compound & space group & system & theory & remark & result \\
\hline
tetragonal Li2TeO4 & P4_122, tetragonal & holes & HSE06+SOC & The holes are so heavy that they may hop rather than move in bands, which the calculation assumes & maximum S²σ/τ at room temperature 8.1 ×10¹⁰ W/(m K² s); maximum S²σ/τ at 600 K 10 ×10¹⁰ W/(m K² s); maximum S²σ/τ at 900 K 11 ×10¹⁰ W/(m K² s) \\
amorphous Sb16Se84 & - & - & HSE06 & a learned potential made the glass; the network and its density may be an artifact of the potential & calculated electronic band gap ignoring tail states 2.149 eV \\
tetragonal VMnPd2 & P4/mmm, tetragonal & - & r²SCAN+SOC & - & orbital contribution to the Mn magnetic moment with spins oriented along the c axis 0.012 μB; orbital contribution to the Pd magnetic moment with spins oriented along the c axis 0.012 μB; orbital moment of Mn for a-axis magnetisation 0.009 μB; orbital moment of Pd for a-axis magnetisation 0.016 μB \\
orthorhombic Cu2AuGa & Pmmn, orthorhombic & - & r2SCAN & - & main component Vzz of the EFG tensor at Au -10.6 ×10²¹ V/m²; electric field gradient asymmetry η at the gold nucleus 0.32 \\
tetragonal AgAlSe2(101) deposited on chalcopyrite MgGeAs2(101), lattice match 2 & - & - & r²SCAN+rVV10 with HSE06 band edges & this method missed its lab check & conduction band offset Ec(AgAlSe2) − Ec(MgGeAs2) -0.05 eV \\
monoclinic La6Pt5Au & C2/m, monoclinic & - & r2SCAN & - & main component Vzz of the EFG tensor at Au 1.14 ×10²¹ V/m²; electric field gradient asymmetry η at the gold nucleus 0.82; unsigned quadrupole coupling constant (QCC) of Au 15.1 MHz; highest ν_NQR(Au) 8.36 MHz \\
1L-Bi2Te3 contacted by Sb(0001) & - & - & r²SCAN+rVV10 with HSE06 band edges & this method failed a lab check: a barrier's change between two contacts, against spectra & ΦBn -0.779 eV; ΦBp 1.217 eV \\
orthorhombic ScCo2B4 & Immm, orthorhombic & - & r²SCAN+SOC & - & MAE/V 0.61 MJ/m³; E_MAE 0.12 meV per magnetic atom \\
orthorhombic GeSe(100) covered by tetragonal TaP(001) & - & - & r²SCAN+rVV10 & - & interfacial dipole energy 0.71 eV \\
tetragonal AlInAs2(001) [zincblende (100)] deposited on tetragonal ZnSnAs2(100), lattice match 3 & - & - & r²SCAN+rVV10 with HSE06 band edges & not checked against measurements & valence band offset Ev(AlInAs2) − Ev(ZnSnAs2) -0.33 eV; conduction band offset Ec(AlInAs2) − Ec(ZnSnAs2) 0.42 eV \\
CuAu-ordered CuInS2 & - & indium antisite on the sulfur site & HSE06 & - & emission FWHM at room temperature for hole capture in charge state 0 0.29 eV \\
monoclinic La3AuO6 & P2/m, monoclinic & - & r2SCAN & - & main component Vzz of the EFG tensor at Au 18.3 ×10²¹ V/m²; electric field gradient asymmetry η at the gold nucleus 0.13; unsigned quadrupole coupling constant (QCC) of Au 242 MHz; highest ν_NQR(Au) 121 MHz \\